According to HSE06@PBE, Te6O11Br2 in Cmcm has a computed band-gap energy of 3.65 eV. At the SCAN level, TaMo2N3 in P-3m1 shows a computed band-gap energy of 0.00 eV. At the GGA-PBEsol level, ordered Na0.5Li0.5O4Cl in Amm2 shows a computed band-gap energy of 5.43 eV. At the r²SCAN level, Li2CaSiO4 (lithium calcium silicate) in P3121 (+2.4% uniaxial strain along [0001]) shows a computed band-gap energy of 5.40 eV.